r²SCAN predicts that the interface between IrO2 and CdSe (0001) has an interfacial energy γ of 0.119 J m⁻².